First-principles data

We ran HSE06-D3//r²SCAN+rVV10 on Hf(NEt2)4 adsorbed on hydroxylated monoclinic HfO2(-111), with 2.3 terminal OH and 2.3 bridging OH per nm² (molecularly adsorbed at 0.57 per nm²) (remark: not checked against measurements; at best metastable, as a reacted form is lower in r2SCAN+rVV10) and found that its adsorbate binding energy E_b (more negative = stronger binding) is -1.92 eV.
When a Zn atom (bonded to 4 O; 3.01 Å from the defect) at interstitial H (charge -1; as H on metal; nearest metals In at 1.7 Å, Ga at 2.7 Å, Zn at 3.0 Å, Zn at 3.3 Å and Ga at 3.5 Å) in low-density amorphous InGaZnO4 (5.24 g/cm³) is calculated with r2SCAN (remark: not checked against measurements; a learned potential made the glass; usually not the lowest form at this charge; without the cell's charged background, about 0.2 eV higher per unit of positive charge; with the core hole its sign may differ), the initial-state Zn 1s binding energy relative to the average for zinc in the defect-free film is 0.27 eV and the Zn 1s binding energy shift in the initial-state approximation, relative to the same atom without the defect is 0.09 eV.
We ran TASK on r²SCAN geometries on Sb-substituted SnO2 (P42/mnm, Sn-site dopant fraction x = 4.17%, N_Sb = 1.1×10²¹ cm⁻³) (neutral dopants arranged periodically, fixed undoped r2SCAN cell, without spin-orbit interaction) (remark: the same calculation in HSE06 missed its lab check) and found that its calculated electron-induced band gap change in the pristine host (jellium model, equal carrier density) is -0.021 eV, its upward shift of the absorption onset energy (pristine host, same electron density, uniform neutralising background) is 1.390 eV, its optical effective mass of the undoped host with the same number of electrons added in a jellium background is 0.412 m_e and its unscreened ω_p of the jellium-compensated pristine host at equal electron concentration is 1.96 eV.
We ran r²SCAN + Boltzmann transport with a constant mean free path on L21 MgNi2Sn (r2SCAN lattice parameters and atomic positions) (remark: this method missed its lab check) and found that its weak-field ordinary Hall coefficient at 295 K is 0.631 ×10⁻¹⁰ m³/C.
We ran rev-vdW-DF2//r²SCAN+rVV10 on the removal of one surface atom as RuCl4(g) on clean Ru(0001) surface after uptake of 15.9 Cl atoms/nm² (0.76 nm^2 surface supercell) (remark: not checked against measurements; a rebuilt layer, which a real surface needn't reach; an upper bound) and found that its ΔE_removal at the most favorable site found, with any ligands drawn from the surface is 1.44 eV.
We ran HSE06 ΔSCF on r²SCAN geometries on a Zn atom (neighbours O at 1.88, 1.88, 2.11 and 2.25 Å; nearest metal Ga at 2.99 Å; 2.56 Å from the defect) at an O vacancy (charge +2; the missing O was bonded to 1 Ga and 2 Zn; nearest metals Ga at 1.8 Å, Zn at 2.6 Å, Zn at 3.0 Å, Zn at 3.3 Å and Zn at 3.5 Å) in amorphous In-Ga-Zn oxide (In:Ga:Zn = 1:3:6) (remark: not checked against measurements; a learned potential made the glass; includes a lasting rearrangement of the glass; without the cell's charged background, about 0.2 eV higher per unit of positive charge) and found that its XPS chemical shift ΔE_b of the Zn 2p level relative to its mean in the defect-free film is 0.37 eV.
When the K + Ti system (two neutral atoms in free space) (lowest-energy electronic solution found, vs. two non-interacting atoms) is calculated with scalar-relativistic ωB97M-V (remark: not checked against measurements), the interaction energy ΔE_int at 1.8 Å is 4.280 eV, the interaction energy ΔE_int at 2 Å is 2.126 eV, the interaction energy ΔE_int at 2.2 Å is 1.084 eV, the interaction energy ΔE_int at 2.4 Å is 0.490 eV, the interaction energy ΔE_int at 2.6 Å is 0.106 eV and the interaction energy ΔE_int at 2.8 Å is -0.137 eV.
When an Y-on-Si substitution (Y_Si) in 4H-SiC [No. 186] (4H polytype, charge 0, spin 1/2, on the quasi-cubic site of Si, about Cs symmetry, nucleus: Si with 4 C at 1.87 to 1.89 Å, 4.46 Å from the atom with the most spin, mean of 2 alike) is calculated with DD-PBE0 on HSE06 geometries, the N↑ − N↓ in the atom's Voronoi cell is 0.011 electrons.
When the F-43m SiGe host with boron incorporated at 1.56% of the germanium lattice positions (3.7×10²⁰ cm⁻³) (non-SOC calculation, ordered alloy host at its undoped r2SCAN lattice constants, periodic neutral impurity array) is calculated with r2SCAN (remark: not checked against measurements), the Fermi energy measured down from the top of the valence band in the dopant-free host with as many holes and a uniform neutralizing background is 0.190 eV.
When TiI3 adsorbed on N/Ti-terminated TiN(100) is calculated with optB88-vdW//rev-vdW-DF2 (remark: the same calculation in rev-vdW-DF2 missed its lab check), the adsorption energy ΔE_ads (exothermic negative) is -3.65 eV and the formation energy w.r.t. Ti(s) + HI(g) + H2(g) is -6.28 eV.
We ran HSE06-D3(BJ)//r²SCAN+rVV10 on the etch step (*O)3HfF + HCl(g) → (*O)2HfClF···*OH (HCl adding across the Hf-O back bond; Hf in place of the reacting Si atom) on α-cristobalite SiO2(101) with 4.9 single silanols per nm² (1.63 nm² cell) (remark: r2SCAN+rVV10 missed its lab check on barriers; a lower adsorbed state, with the proton already passed, may exist) and found that its activation barrier relative to the adsorbed reactants is 0.27 eV.
We ran PBEsol on HSE06 geometries on interstitial O (charge 0; 0.3 Å into the Si0.75Ge0.25 from the interface; nearest its centre are O at 0.0 Å, Si at 1.6 Å and Si at 1.6 Å) in a stack of SiO2 on Si0.75Ge0.25(110) pseudomorphic to Si (remark: atoms' shifts narrowly missed their lab check; one small model of the interface) and found that its initial-state shift in the 2p binding energy of one germanium atom caused by the defect centered 3.4 Å away is -0.07 eV, its initial-state shift in the 2p binding energy of one silicon atom caused by the defect centered 3.4 Å away is -0.06 eV, its initial-state shift in the 1s binding energy of one oxygen atom caused by the defect centered 3.5 Å away is 0.03 eV, its initial-state shift in the 1s binding energy of one oxygen atom caused by the defect centered 3.6 Å away is 0.02 eV, its initial-state shift in the 2p binding energy of one silicon atom caused by the defect centered 3.7 Å away is 0.02 eV and its initial-state shift in the 1s binding energy of one oxygen atom caused by the defect centered 3.9 Å away is 0.02 eV.
When the gas-phase dissociative ionization e⁻ + SiCl2(OSiH3) → SiCl(OSiH3) + Cl⁺ + 2 e⁻ is calculated with PBE0-D3(BJ)//ωB97X-D3(BJ) (remark: not checked against measurements), the minimum energy thermochemically required for the reaction at 0 K is 15.91 eV.
When a Co interstitial (Co_i) in zinc blende GeSi [No. 216] is calculated with DD-RSH-CAM (remark: this charge state isn't settled), the distance between Co and its nearest neighbor Si in the +1 charge state is 2.43 Å.
When the reaction H2S(g) → S(surface) + H2(g) on clean Ir(111) surface after uptake of 3.9 S atoms/nm² (0.76 nm^2 surface supercell) is calculated with r²SCAN+rVV10 (remark: this method missed its lab check), the mean energy change of the reaction on going from zero to this coverage is -2.45 eV.
We ran HSE06 on a Si dangling bond (backed by two N and one O) with P in place of the Si near the interface of Si4O5N2 on Si(001) (4.1 Å from interface 1 on the amorphous Si4O5N2 side) (remark: one site in one model) and found that its total spin magnetization in charge state -1 is 1 μB, its shortest bond length of the P atom, to O, charge state -1 is 1.63 Å, its intrinsic atomic orbital (IAO) partial charge of P in charge state -1 is 0.73 e and its largest Hirshfeld-projected spin on any one atom, an P atom, charge state -1 is 0.70 μB.
We ran r²SCAN+rVV10 on an isolated Co adatom on Pt(111) and found that its d(ad–Pt), shortest, most stable site is 2.42 Å, its h_ad at the global-minimum site (zero at the clean surface's outermost atom) is 1.76 Å, its Bader charge at the lowest-energy site is 0.61 e, its absolute value of the Hirshfeld-projected spin moment on the adatom, most stable site is 2.37 μB and its hcp−fcc hollow-site energy difference is 0.004 eV.
When the gas-phase reaction e + SiH(NSi2H6) → SiH + NSi2H6⁺ + 2e with rearrangement of the cation is calculated with ωB97M-V//ωB97X-D3(BJ) (remark: not checked against measurements), the minimum energy thermochemically required for the reaction at 0 K is 10.42 eV.
When F in place of one Co atom 3.8 Å below the Co/Si-terminated CoSi2(110) surface (F relaxes off the site) is calculated with rev-vdW-DF2 (remark: this method missed its lab check on pure metals), the E_sub (F from HF(g) − ½ H2(g), Co to FM bulk Co) is 2.40 eV.
We ran HSE06 on r²SCAN geometries on a Zn atom (neighbours O at 1.90, 1.92 and 2.00 Å; H at 1.76 Å; nearest metal Zn at 3.13 Å; 1.76 Å from the defect) at an O vacancy holding one H (charge +1; as H on metal; the missing O was bonded to 3 In and 1 Zn; nearest metals Zn at 2.2 Å, In at 2.2 Å, In at 2.3 Å, In at 2.3 Å and Zn at 3.4 Å) in In-Zn-O in the amorphous phase (In:Zn at. ratio 2:1) (remark: such values missed their lab check; a learned potential made the glass; the sign means little, as η is near 1) and found that its electric quadrupole interaction constant C_Q(⁶⁷Zn) is 21.5 MHz and its electric field gradient asymmetry parameter is 0.97.
We ran ωB97M-V/SMD//B3LYP-D4 on the second transition state in the aqueous cleavage of the Ti-N bond of Ti(OOH)(OH)2-NHTi(OH)3 (a cluster model of titanium nitride in peroxide) by HF (3 further explicit waters, etchant at 1 mol/L, a path on which the metal first binds the new group; at this point: Ti-N breaks) and found that its Ti-N WBO (bond to leaving group) is 0.06, its IAO atomic charge at the Ti centre is 1.51 e and its q_IAO(leaving N) is -0.90 e.
When h-ZrRuAs (r2SCAN lattice parameters and atomic positions) is calculated with r²SCAN+SOC + Boltzmann transport with a constant mean free path (remark: the same calculation in r2SCAN missed its lab check; so anisotropic that a polycrystal's value can lie far from the mean), the apparent carrier concentration from the magnitude of the mean Hall coefficient at 295 K is 0.945 ×10²² cm⁻³ and the μ_H/λ at 295 K (mean free path λ in nm) is 3.98 cm2/V·s.
When a surface Ti atom (bonded to 8 Si, and to Br of the adsorbate; 0.1 Å above the adsorbate-free surface's top heavy atom) beside reacted HBr (split into Br (on Ti) and H (on Si and Ti)) on clean C54 TiSi2(001) surface (adsorption density 0.64 nm⁻²) is calculated with r²SCAN ΔSCF on r²SCAN+rVV10 geometries (remark: its lab check passed, but had no case like this; the thin slab distorts; the surface is metastable, as it has a lower form; its calibration, in a metal, may not carry over; other products may be lower), the Ti 2p3/2 core-level binding energy (CLBE, Fermi-level reference, aligned to one measured peak) is 454.23 eV.
We ran DD-r²SCAN + one-dimensional multiphonon theory with HSE06 coupling on an As interstitial (As_i) in Si-I (spin-polarized, total moment 0 μB at charge state +1 and 1 μB at charge state 0) (remark: one vibration describes it poorly; such values missed their lab check badly, and real capture can be far faster) and found that its σ_p(T = 300 K) for direct multiphonon capture of a hole at a defect of charge 0 is 3.3e-15 cm².